DFT results

Within optB86b-vdW, Ca$_{2}$PdCuP$_{2}$ in P$\bar{6}$m2 (remark: doubtful) is found to have a mean density of states in a window of roughly ±0.4 eV centred on E$_{F}$ of 0.269 states/eV per atom.